Formula & System & Theory & Remark & Result \\
\hline
third intermediate in the aqueous cleavage of the Ge-O bond of Ge(OH)3-OSiH3 (a cluster model of SiGe's oxide) by two HF & 3 further explicit waters, etchant at 1 mol/L, its parts already together, associative path; at this point: adduct & B3LYP-D4/C-PCM & - & Ge–O_LG distance (LG: leaving group) 1.836 Å \\
P42/mnm SnO₂ with [Pb_Sn] = 1.7×10²¹ cm⁻³ (6.25% of Sn sites) & periodically doped with neutral impurities, r2SCAN cell parameters from before doping, excluding SOC & TASK on r2SCAN geometries & not checked against measurements & doped-to-undoped conduction band velocity ratio at the filling level for one electron per dopant, corrected for supercell band folding 0.91; unfolded conduction-band spectral weight at the Fermi level expected for one electron per dopant 57 %; projection of the conduction band onto Pb atoms at the Fermi energy for one electron per dopant atom 30 %; pre-doping CB weight on the replaced atom at EF for 1 e⁻ per dopant 3.3 % \\